First-principles data

At the HSE06 hybrid DFT level, As₂TeSe₂ (space group R-3m, #166) shows a high-frequency dielectric constant of 34.2, a n of 5.85, a linear birefringence of 2.084, a sub-bandgap reflectance of 0.501 and an electronic polarizability of 27.0 Å³ per formula unit.